DFT results

| Crystal | Space group | System | Functional | Remark | Result |
|---|---|---|---|---|---|
| ZnTiZr2 | P4/mmm, no. 123 | - | PET-MAD-S 1.6 (machine-learned potential) | doubtful: it relaxed to a cell whose proportions differ from the given one's by over 8% | lowest optical phonon at the zone centre (negative if imaginary) 125.2 cm⁻¹ |
| PtRu | I41/amd, no. 141 | - | DFT-LDA | - | density of states within about 0.2 eV of the Fermi level 1.045 states/eV per atom; mean Fermi velocity 4.608 10⁵ m/s |
| ordered In0.6Al0.4As | R3m, no. 160 | - | DFT-LDA | - | volume 25 Å³/atom |
| Ga2Ti6C | P4/mmm, no. 123 | uniaxially strained by -1% along [001] | GGA-PBEsol | - | calculated band gap 0.0 eV |
| MoSr2H2 | Fmmm, no. 69 | - | optB88-vdW | - | density of states within about 0.4 eV of the Fermi level 0.733 states/eV per atom; spin polarisation near the Fermi level -59.08 %; largest spin moment on one atom 3.018 μB |
| potassium ozonide | P21, no. 4 | - | MACE-MPA-0 (machine-learned potential) | doubtful: it relaxed to a cell whose proportions differ from the given one's by over 8% | bulk modulus 16 GPa |
| 1T-niobium disulfide | - | - | r²SCAN+rVV10 | - | density of states within about 0.4 eV of the Fermi level 0.511 states/eV per atom |
| ScBe5 | P6/mmm, no. 191 | - | rMS-RPBEl | - | volume 11 Å³/atom |
| BiZnBr | Cmcm, no. 63 | same cell size and shape as ZnBiI | rVV10 | - | lowest optical phonon at the zone centre (negative if imaginary) 13.00 cm⁻¹ |
| SnBrI3 | P21 | at 3 GPa | CAM-B3LYP | - | calculated smallest direct gap 4.631 eV |
| thallium(III) phosphate | Cmcm, no. 63 | - | GGA-PBEsol | - | elastic Debye temperature 328.7 K |
| Ta7Zr | P4/mmm, no. 123 | - | EAM (force field) | - | elastic constant C44 78.07 GPa; Poisson's ratio (Hill average) 0.342; longitudinal speed of sound in a polycrystal 4.226 km/s; transverse speed of sound in a polycrystal 2.073 km/s; elastic Debye temperature 261.9 K |